Simulation summary

According to r2SCAN, interstitial hydrogen close to the interface of o-HfO$_{2}$(100) with amorphous SiO$_{2}$ (within amorphous SiO$_{2}$, 1.0 Å off interface 2, attached to 1 O in charge state q = +1, to 1 Hf and 1 Si in charge state q = -1) (remark: one site in one model; a metastable level in HSE06; the H stays a proton, with its electrons on the stack's own atoms; the same calculation in HSE06 missed its lab check) has a defect charge transition energy (+1/0) above the valence band edge of orthorhombic HfO$_{2}$ of 4.69 eV and a defect charge transition energy (0/-1) above the valence band edge of orthorhombic HfO$_{2}$ of 2.70 eV.
At the HSE06 level, an O vacancy near the interface of orthorhombic HfO2(100) on amorphous Al2O3 (1.3 Å into the amorphous Al2O3 from interface 1, at a site bonded to 3 Al) (remark: one site in one model; includes a wider rearrangement of the stack; not converged with the cell's size; a lower structure may be missing; this method missed its lab check) shows a defect charge transition energy (+2/0) above the valence band edge of orthorhombic HfO$_{2}$ of 3.93 eV, an E$_{CBM}$(orthorhombic HfO$_{2}$) − ε(+2/0) of 2.10 eV, an ε(+2/0) − E$_{VBM}$, a-Al$_{2}$O$_{3}$ of 3.56 eV and a (+2/0) charge transition level below the CBM of amorphous Al$_{2}$O$_{3}$ of 1.88 eV.